Simulation summary

AlIn5Sb6 in P-4m2, #115, at 6 GPa / DFT-r2SCAN / electron effective mass: 0.07 m_e
Si2GeN4 in P21/m, #11, shear strain of +3.6% between the [100] and [010] directions / DFT-PBE / electron effective mass: 0.42 m_e